* gaseous HfI2⁻, doublet, anion of: hafnium diiodide: ωB97X-D3(BJ) harmonic vibrational wavenumber (mode 1 of 4, in increasing order) 30 cm-1, harmonic vibrational wavenumber (mode 2 of 4, in increasing order) 31 cm-1, harmonic vibrational wavenumber (mode 3 of 4, in increasing order) 143 cm-1, harmonic vibrational wavenumber (mode 4 of 4, in increasing order) 206 cm-1
* low-cristobalite SiO2 (101) facet terminated by single silanols at 4.9/nm², O atom (in H3O3Si; bonded to H and O; accepting an H bond from O, donating an H bond to O) of the adsorbed product of the step O-SiH3* + O3 → O-SiH2(OOOH)* (earlier: SiH3(NiPr2) binds at O-H and loses NiPr2 as HNiPr2), θ = 0.61 nm⁻²: r2SCAN+rVV10 (remark: the product may have lower forms) oxygen–hydrogen bond length 0.98 Å, r(O-O) 1.42 Å, length of the hydrogen bond accepted from oxygen, measured between H and the acceptor 1.90 Å, H···O distance of the donated hydrogen bond 1.87 Å, vertical distance above the highest heavy atom of the adsorbate-free surface 1.4 Å
* amorphous GeO2, reaction Ge-O + H2O → Ge-OH + H-O of one molecule with one Ge-O bond, lowest found in a search over such bonds: rev-vdW-DF2 on r2SCAN+rVV10 geometries (remark: barely checked against measurements; a learned potential made the glass; probably about 0.2 eV too low, to judge by coupled cluster on molecules) TS energy (relative to the isolated molecule and bare glass) -0.04 eV
* amorphous In-Ga-Zn-O (In:Ga:Zn = 2:2:1), Ga atom (bonded to 4 O; 2.17 Å from the defect) at interstitial H (charge +1; as a hydroxyl; nearest metals Ga at 2.2 Å, Ga at 2.5 Å, Ga at 2.7 Å, In at 2.8 Å and Ga at 3.3 Å): r²SCAN (remark: such values missed their lab check; a learned potential made the glass) ⁷¹Ga quadrupolar coupling constant C_Q 13.0 MHz, asymmetry η_Q of the quadrupole coupling tensor 0.38
* *AlF3 → *AlF2 + *F on Al3Ti(110) (Al-terminated): harmonic transition-state theory on RPBE//rev-vdW-DF2 log10 k_f(200 °C) in s⁻¹ 6.6, log10 k_f(300 °C) in s⁻¹ 7.8, log10 k_f(400 °C) in s⁻¹ 8.6, log10 of the site-normalized backward rate constant in s⁻¹ at unit coverages, 300 °C 11.5, log10 γ at 300 °C, γ = reaction probability per gas-surface collision 0.0
* N_O in a-InGaZnO4, E_F = E_C, μ = ½E(N2) and ½E(O2), site with original d(O–Ga) = 1.89 Å, d(O–Zn) = 1.95 Å, d(O–In) = 2.12 Å: DD-PBE0 (remark: a learned potential made the glass; not checked against measurements, and a related check on crystals missed; one site in one model) E_form, charge state -1 3.45 eV
* gas-phase dissociative electron attachment e⁻ + nPrCHO → CH2CHO⁻ + C2H5, parent molecule: butanal: PBE0-D3(BJ)//ωB97X-D3(BJ) (remark: not checked against measurements) E_th (thermochemical, 0 K) 1.61 eV
* freestanding (-111)-oriented monoclinic HfO2 (P21/c) thin film with a thickness of 6 cation layers, no surface passivation, La incorporated on Hf sites of the second cation layer from the top, 2 per 44 Å² cell along with 1 oxygen vacancy: r2SCAN+rVV10 (remark: not checked against measurements) E_sol (from h-La2O3, releasing m-HfO2) 0.840 eV per La, change in the vacuum level difference across the slab relative to the undoped slab (surface closer to the dopants minus surface farther away) -0.83 eV
* clean (10-10) surface of AlN, C atom (in C5H7O2; bonded to 3 H and C; C-C 1.49 Å) of reacted acetylacetone (enol) (split into C5H7O2 (on Al and N) and H (on N)), θ = 1.08 nm⁻²: HSE06 ΔSCF on r2SCAN+rVV10 geometries (remark: its lab check passed, but had no case like this; other products may be lower) C 1s core ionization energy (relative to the vacuum level of the surface with no adsorbate, calibrated using one experimental peak) 289.52 eV
* one Sb atom on free-standing single-layer h-BN with a tetravacancy (one N and its three neighbours) having 6 H-terminated rim atoms, one H each: r2SCAN+rVV10 (remark: this method missed its lab check) maximum binding energy over all sites, relative to the free atom (positive = bound) 0.23 eV, E_TS (through-sheet penetration, free atom = 0) 2.31 eV, energy relative to bulk Sb at its deepest site 2.56 eV, relative energy of the pass-through transition state (zero: Sb atom in its bulk) 5.10 eV, energy at the most stable site relative to an adatom on the pristine sheet -0.07 eV, transition-state energy for passing through the sheet, relative to an adatom on the pristine sheet 2.47 eV
* zinc-blende ZnSe (#216), Co_i center: HSE (remark: a lower state may be missing; a further charge may be stable; this method missed its lab check) highest stable charge state 2 e, lowest thermodynamically stable charge state 0.00 e
* fourth transition state in the aqueous cleavage of the Hf-O bond of Hf(OH)3-OZr(OH)3 (a cluster model of doped or mixed HfO2) by H3PO4, 3 further explicit waters, etchant at 1 mol/L, a path on which the metal first binds the new group; at this point: 2 H transfers: B3LYP-D4/C-PCM length of the Hf–O bond to the leaving group 2.349 Å, imaginary frequency magnitude 747 cm-1